DFT results

With r2SCAN+rVV10, we obtain for HgTh(AsO4)2 (I-4) a volume of 12.4 Å³ per atom.